{"formula": "tetragonal Sc₃Mn₂Zn", "sg": "P4/mmm", "xc": "r²SCAN", "remark": "doubtful; without LO-TO splitting", "highest-frequency Γ mode without LO–TO splitting [cm⁻¹]": 213}
{"formula": "tetragonal TaNbCu₃Al₃", "sg": "P4mm", "xc": "r²SCAN", "lattice parameter a [angstrom]": 3.845, "lattice constant c [angstrom]": 7.917, "crystal density [g/cm^3]": 7.738, "average nearest-neighbor distance ⟨dNN⟩ [angstrom]": 2.632, "shortest Cu nearest-neighbour distance [angstrom]": 2.558, "distance from Cu to its farthest first-shell neighbor [angstrom]": 2.920}
{"formula": "trigonal ZrSn₃S₇Se", "sg": "P3m1", "xc": "HSE", "remark": "doubtful: it includes the strain energy of another functional's geometry", "E_f [eV/atom]": -0.7}
{"formula": "Ti2Ru3PtAl2", "sg": "P4/mmm", "xc": "r²SCAN", "cell volume per atom [Å^3/atom]": 14}
{"formula": "orthorhombic Ti₂Ni₂Ga", "sg": "Cmmm", "xc": "GGA-PBEsol", "polycrystalline longitudinal sound velocity [km/s]": 5.371, "speed of sound (shear waves, polycrystal) [km/s]": 2.681, "elastic Debye temperature θD [K]": 375.7}
{"formula": "tetragonal CdAg₂TiS₄", "sg": "I4̄", "xc": "r²SCAN", "hole eff. mass (directional harmonic avg.) [m_e]": 0.972}
{"formula": "NbWMo2Se8", "sg": "Pmm2", "xc": "r2SCAN+D3(BJ)", "E_f [eV/atom]": -0.8}
{"formula": "monoclinic PdPt₃Ag", "sg": "C2/c", "xc": "r²SCAN", "density of electronic states g(E) within roughly 0.2 eV on either side of the Fermi level [states/eV per atom]": 1.383}
{"formula": "Ti2Cr", "sg": "Cmcm", "case": "+2.4% uniaxial strain along [010]", "xc": "HSE", "computed E_gap [eV]": 0.0}
{"formula": "YScCuNi", "sg": "F-43m", "case": "on the lattice of YScIrNi", "xc": "HSE", "density of electronic states g(E) within roughly 0.2 eV on either side of the Fermi level [states/eV per atom]": 0.554, "max. atomic spin moment ms [μ_B]": 0.056}
{"formula": "tetragonal Li₄SSe", "sg": "P4/mmm", "xc": "LDA", "elastic Debye temperature θD [K]": 473.0}
{"formula": "tetragonal BaCaPt₂N₂", "sg": "P4̄m2", "xc": "LDA", "density of electronic states g(E) within roughly 0.2 eV on either side of the Fermi level [states/eV per atom]": 0.280}
{"formula": "TiZrTa2N4", "sg": "Pmm2", "xc": "GGA-PBEsol", "cell volume per atom [Å^3/atom]": 11}
{"formula": "rhombohedral BaYTe₂", "sg": "R3̄m", "xc": "r²SCAN", "room-temperature resistivity [micro-ohm cm]": 29}
{"formula": "tetragonal Zr₄PdZn", "sg": "P4/mmm", "xc": "GGA-PBEsol", "computed E_gap [eV]": 0.0}
{"formula": "monoclinic Nb₂Ru₂CN", "sg": "Pm", "case": "on the lattice of Mo2Ru2CN", "xc": "GGA-PBEsol", "computed E_gap [eV]": 0.0}